Task: estimate the G0W0@HSE06 result for chalcopyrite CuGaSe2 in I-42d (on the r2SCAN structure).
Answer: calculated E_gap 1.70 eV
In experiments on CuGaSe2 (I-42d), the band gap is 1.7 eV (chalcopyrite).

Q: What does r2SCAN give for Ba₂PtCuAl₄ in Amm2?
A: The principal EFG component Vzz at the Pt site is 21.0 ×10²¹ V/m², the Pt quadrupolar asymmetry parameter ηQ is 0.51 and the principal EFG component Vzz at the Cu site is -1.46 ×10²¹ V/m².

Q: What does HSE06 give for the complex formed by Ge on the Zr site and Si on the Zr site in monoclinic ZrO₂ (remark: some electrons of Ge_Zr–Si_Zr(-4) may be the host's own; some electrons of Si_Zr(-2) may be the host's own; a level of Ge_Zr–Si_Zr may be missing)?
A: The association energy (energy cost of separating the pair) for n-type limit, EF = Ec is -0.28 eV.

Q: What does r2SCAN give for MgPtAl₄ in Cmcm?
A: The principal EFG component Vzz at the Pt site is -7.71 ×10²¹ V/m² and the Pt quadrupolar asymmetry parameter ηQ is 0.54.

Task: estimate the r²SCAN+rVV10 result for ordered CuAlTe₁.₅Se₀.₅ in C2.
Answer: r.m.s. amplitude of vibration of tellurium parallel to the a axis at 298 K 0.100 Å, square root of the b-axis mean-square displacement of Te at 298 K 0.099 Å, root mean square atomic displacement (Te, ∥ c, 298 K) 0.098 Å, r.m.s. amplitude of vibration of selenium parallel to the a axis at 298 K 0.095 Å, square root of the b-axis mean-square displacement of Se at 298 K 0.098 Å and root mean square atomic displacement (Se, ∥ c, 298 K) 0.100 Å

Task: estimate the r2SCAN result for Mg(IO3)2 in P21.
Answer: r.m.s. amplitude of vibration of oxygen parallel to the a axis at 298 K 0.109 Å, square root of the b-axis mean-square displacement of O at 298 K 0.129 Å and root mean square atomic displacement (O, ∥ c, 298 K) 0.112 Å

Task: estimate the r2SCAN result for Nb₃AuN in Cmcm.
Answer: principal EFG component Vzz at the Au site 30.6 ×10²¹ V/m², Au quadrupolar asymmetry parameter ηQ 0.45, magnitude of CQ(Au) 404 MHz and highest-frequency Au NQR line 209 MHz

Task: estimate the HSE06 + SOC result for holes in CuInS2 in R3m.
Answer: peak thermoelectric power factor per relaxation time at 300 K for a thermopower magnitude of 100 μV/K or more 10 ×10¹⁰ W/(m K² s)

Task: estimate the r2SCAN result for LaMg₅Pt₂ in Immm.
Answer: principal EFG component Vzz at the Pt site -9.03 ×10²¹ V/m² and Pt quadrupolar asymmetry parameter ηQ 0.10

Q: What does r²SCAN with HSE06 band edges give for a Sr-on-La antisite in SrLa₂O₄ in Fd3̄m (in the growth limit that most favours this defect) (remark: further charges may be stable)?
A: The formation energy for EF in the middle of the band gap is -0.45 eV.

Q: What does r²SCAN + SOC give for holes in WAl5 in P6322 (remark: The undoped crystal's own electrons and holes change the coefficient by 10 μV/K or more up to 10²¹ per cm³ at 300 K, up to 10²¹ at 600 K and up to 10²¹ at 900 K, and the second set's often at heavier doping and lower temperature too. Those values, of which some even have their sign reversed, hang on the overlap, and on giving electrons and holes the same relaxation time. HSE06 gives these bands no gap)?
A: The thermopower S with 1e+21 carriers/cm³ at 600 K is -4 μV K⁻¹.

Q: What does HSE06 give for Mg vacancy in Mg6TiO8 in Fm-3m?
A: The charge-state transition level (+2/+1) referenced to the VBM is 0.35 eV.

Task: estimate the r²SCAN with HSE06 band edges result for Tb on the Nb site in monoclinic AlNbO₄ (in the growth limit that most favours this defect) (remark: further charges may be stable).
Answer: formation energy for EF in the middle of the band gap 4.38 eV

Task: estimate the HSE06 + SOC result for LaCuMgSe₃ in P2₁/m.
Answer: Seebeck coefficient S of the undoped material in its most conductive direction at 900 K 6 μV K⁻¹

Q: What does r2SCAN give for a Zr₃Ni/a-SiO₂ stack (remark: a learned potential made the glass; the effective work function missed its lab check)?
A: The work of adhesion Wad for rigid separation is 2.399 J/m2.

Q: What does r²SCAN + SOC give for Y₃Fe₂Co₇ in R3̄m?
A: The m_orb(Fe) for M ∥ c is 0.054 Bohr magnetons and the orbital moment μL of Fe for spins parallel to the a axis is 0.051 Bohr magnetons.

Q: What does r²SCAN + SOC give for FeB in I4₁/amd?
A: The m_orb(Fe) for M ∥ c is 0.027 Bohr magnetons, the m_orb(B) for M ∥ c is -0.003 Bohr magnetons, the orbital moment μL of Fe for spins parallel to the a axis is 0.033 Bohr magnetons and the orbital moment μL of B for spins parallel to the a axis is -0.002 Bohr magnetons.

Q: What does r2SCAN give for ZnO(101̄0) with a MoN overlayer?
A: The interfacial energy per unit area (γ_int) is 0.25 J/m2.

Task: estimate the HSE06 + SOC result for holes in Li₄Ba₃Sb₄ in Immm.
Answer: thermopower S with 1e+18 carriers/cm³ at 900 K -5 μV K⁻¹ and thermopower S with 1e+19 carriers/cm³ at 900 K 5 μV K⁻¹

Task: estimate the r²SCAN+rVV10 result for Rb₂Na₂HgAs₂ in R3̄m.
Answer: principal EFG component Vzz at the Hg site -69.3 ×10²¹ V/m², Hg quadrupolar asymmetry parameter ηQ 0.00, magnitude of CQ(Hg) 649 MHz and highest-frequency Hg NQR line 324 MHz

Task: estimate the r²SCAN+rVV10 with HSE06 band edges result for PbClF(001) covered by KZnF₃(100) (remark: this method missed its lab check).
Answer: conduction band offset of KZnF₃ with respect to PbClF 2.72 eV

Task: estimate the r2SCAN result for Ag5Au2Zn5 in C2/m.
Answer: principal EFG component Vzz at the Au site 6.58 ×10²¹ V/m², Au quadrupolar asymmetry parameter ηQ 0.25, magnitude of CQ(Au) 87.1 MHz and highest-frequency Au NQR line 44.0 MHz

Task: estimate the HSE06 + SOC result for Mg₂Ga₂Se₅ in P3̄m1.
Answer: σ/τ (undoped, 600 K) 2.4e-05 ×10¹⁸ per Ω m s

Task: estimate the r²SCAN+rVV10 result for the 189Os Mössbauer spectrum of PbOs₂O₂Cl₆ in Immm.
Answer: Os Mössbauer quadrupole coupling constant e²qQ -20.11 mm/s, principal EFG component Vzz at the Os site -28.2 ×10²¹ V/m² and Os quadrupolar asymmetry parameter ηQ 0.12

Q: What does r²SCAN+U shifted to the HSE06 gap give for K₂NiRh₂O₆ in C2/m?
A: The direct contribution to the absorption coefficient at 589 nm is 10 per μm.

Q: What does r²SCAN with HSE06 band edges give for a F-on-O antisite in Ba₂WO₃F₄ in Cc (Wyckoff site 4a, x = 0.06, y = 0.41, z = 0.18)?
A: The charge-state transition level (+1/0) under the CBM is 1.27 eV and the charge-state transition level (0/-1) under the CBM is 0.18 eV.

Q: What does r²SCAN + SOC give for CrTaO₄ in P2/c?
A: The MAE/V is 0.067 MJ/m³ and the magnetic anisotropy energy (MAE) is 0.027 meV per magnetic atom.

Task: estimate the r2SCAN result for Ba₃B₂N₄ in P2₁2₁2₁.
Answer: electron polaron effective mass 3.6 mₑ

Task: estimate the HSE06 + SOC result for Ba₅P₂O₂ in Ima2.
Answer: a-axis electrical conductivity per relaxation time σ/τ of the undoped material at 900 K 8.8e-05 ×10¹⁸ per Ω m s, undoped electrical conductivity over relaxation time along the b axis at 900 K 5.7e-05 ×10¹⁸ per Ω m s and intrinsic σ/τ along c at 900 K 7.7e-05 ×10¹⁸ per Ω m s

Task: estimate the r2SCAN result for Cs3Rb2IrO6 in C2/m.
Answer: spin wave stiffness parameter Dsw 102 meV Å² and exchange stiffness A 0.33 pJ/m

Q: What does HSE06 + SOC give for holes in LaMgB₃O₇ in Cmme?
A: The thermopower S with 1e+18 carriers/cm³ at 300 K is 726 μV K⁻¹, the thermopower S with 1e+19 carriers/cm³ at 300 K is 528 μV K⁻¹, the thermopower S with 1e+20 carriers/cm³ at 300 K is 333 μV K⁻¹ and the thermopower S with 1e+21 carriers/cm³ at 300 K is 158 μV K⁻¹.

Q: What does r²SCAN with HSE06 band edges give for W on the Ta site in SrTaF₇ in P2₁/m (remark: Its formation energy is below zero at every Fermi level, so either the crystal takes up this defect in bulk, or a competing phase that would limit it isn't listed)?
A: The full width at half maximum of the emission band at 300 K for hole capture at charge 0 is 0.76 eV.